{"compound": "hexagonal AgCo", "space_group": "P-6m2, No. 187", "method": "PW91", "remark": "doubtful", "net magnetic moment μ [μB per atom]": 0.9}
{"compound": "CaCu3Ti4O12", "space_group": "Im-3", "system": "-0.75% biaxial strain in the (111) plane", "method": "DFT-PBEsol", "net magnetic moment μ [μB per atom]": 0.1}
{"compound": "hexagonal VBiSe4", "space_group": "P-6m2, No. 187", "system": "[11-20], [0001] shear strain component = +1.5%", "method": "PBE+D3(BJ)", "net magnetic moment μ [μB per atom]": 0.2}
{"compound": "hexagonal Fe6ZrGe6", "space_group": "P6/mmm, No. 191", "method": "DFT (LDA)", "net magnetic moment μ [μB per atom]": 0.6}
{"compound": "tetragonal Cu2Ni2N", "space_group": "P4/mmm, No. 123", "system": "+1.6% [110] uniaxial strain, lateral dimensions fixed", "method": "DFT-PBE", "net magnetic moment μ [μB per atom]": 0.1}
{"compound": "Ca4Ni9O17", "space_group": "C2", "method": "PBE+U", "net magnetic moment μ [μB per atom]": 0.5}
{"compound": "rhombohedral MnLiF3", "space_group": "R-3, No. 148", "system": "biaxial ε_∥ = -1.5%, (11-20) plane", "method": "DFT-r2SCAN", "net magnetic moment μ [μB per atom]": 0.0}
{"compound": "monoclinic Ni2PdPt", "space_group": "Cm, No. 8", "system": "ferromagnetic (100) planes stacked antiferromagnetically", "method": "DFT-PBEsol", "net magnetic moment μ [μB per atom]": 0.0}